Computed values

compound; system; theory; remark; result
vapor-phase ligand metathesis of TiF4 with SiH2I2 giving TiF3I and SiH2FI; -; CCSD(T)//ωB97X-D3(BJ); not checked against measurements; heat of reaction ΔH at 298 K -19.6 kJ/mol
CH3O on Ir(111); cell cross-section 1.03 nm^2; r2SCAN+rVV10//rev-vdW-DF2; -; "ΔEf per adsorbate at θ = 8.7 nm⁻² (ref. CH4(g), H2O(g), H2(g)) 1.27 eV; ΔEf per adsorbate at θ = 9.7 nm⁻² (ref. CH4(g), H2O(g), H2(g)) 1.40 eV; ΔEf per adsorbate at θ = 10.7 nm⁻² (ref. CH4(g), H2O(g), H2(g)) 1.54 eV"
methylated amorphous SiO2 (a model of SiOCH), with 2.8 Si-CH3 and 1.4 OH per nm²; "reaction O-H* + Ru(EtCp)2 → O-Ru(EtCp)* + EtCpH (Ru(EtCp)2 = bis(ethylcyclopentadienyl)ruthenium) at a full inhibitor layer of 1,3-diisopropylimidazol-2-ylidene (bound by IiPr + H* → C9H17N2*; 0.7 per nm²), 1.45 nm² cell, gas at 10 Pa"; transition-state theory on HSE06-D3(BJ)//r2SCAN+rVV10; "not checked against measurements; one patch of a glass that a learned potential made; the slab may have a lower form; with estimated vibrations"; "base-10 logarithm of the per-site net rate in s⁻¹ at 150 °C, assuming no competing reactions -28.2; base-10 logarithm of the per-site net rate in s⁻¹ at 250 °C, assuming no competing reactions -22.4; base-10 logarithm of the per-site net rate in s⁻¹ at 350 °C, assuming no competing reactions -18.8"
reaction Mo(NH3)(Cp)* → Mo(NH2)(Cp)* + H* on Mo/N-terminated β-Mo2N(001); -; rev-vdW-DF2; this method puts whole depositions too far uphill; energy of reaction with all species adsorbed separately -1.39 eV